formula; symmetry; case; functional; H2O adsorption energy with the functional used in this calculation [eV]
Zr3GeO8; I-42m, No. 121; (001)-oriented surface; DFT-r2SCAN; -1.18